According to HSE06 on r²SCAN+rVV10 geometries, polar orthorhombic (Pca21) HfO2 with La on 18.8% of the cation sites and compensating vacancies on 4.69% of the O sites (stress-free, one quasi-random Hf26La6O61 cell) (remark: not checked against measurements; the polar phase is strongly distorted) has a calculated band-gap energy (counting any defect levels) of 5.2 eV.